Computed values

compound & symmetry & functional & effective hole mass parallel to b [m0] & mh* along c [m0] & a-axis hole effective mass [m0] \\
\hline
Rb2ZnO2 & #72 & r2SCAN & 5.5 & 6.3 & 12 \\